## ilmenite-type MgTiO3, Lu atom occupying a Ti lattice site (Lu_Ti), 1 in 8
r²SCAN results
substitution energy E_sub: 2.7 eV

## MgYAu4Zn2 (space group R-3m)
r²SCAN results
density of electronic states g(E) within roughly 0.2 eV on either side of the Fermi level: 0.356 states/eV per atom

## orthorhombic Fe1 Re1 (space group Pmma)
HSE results
theoretical band gap Eg: 0.0 eV

## monoclinic Cu1 F4 Pb1 (space group C2/m)
SevenNet-l3i5 (machine-learned potential) results
frequency of the lowest Γ-point optical mode (negative values denote imaginary frequencies): 72.00 cm⁻¹